Simulation summary

Within r2SCAN+D3(BJ), InBi2SbSTe5 (Pm, monoclinic) is found to have a hole effective mass (harmonic mean over directions) of 0.257 mₑ.